1. CuAlSiTe4 [I-4], -1% biaxial strain in the (001) plane: DFT-r2SCAN E(ε) − E(0) 0.809 meV per atom, mean in-plane stress σ_∥ (positive = tensile) -0.409 GPa